Computed values

Ge2Si2N4SO [Cm, No. 8] was studied in HSE06+D3(BJ), where its calculated band gap equals 4.8 eV.